At the r2SCAN level, Sr₅SnSi₂ in I4/mcm, No. 140 shows a volume-normalized absorption cross section of a small nanosphere in water (400–700 nm) of 15 μm²/μm³ and a volume-normalized absorption cross section of a small nanosphere in water (700–1350 nm) of 3.4 μm²/μm³.

At the r2SCAN level, CaYMg₂Au₄ in P4/mmm, No. 123 shows a volume-normalized absorption cross section of a small nanosphere in water (400–700 nm) of 40 μm²/μm³ and a volume-normalized absorption cross section of a small nanosphere in water (700–1350 nm) of 2.0 μm²/μm³.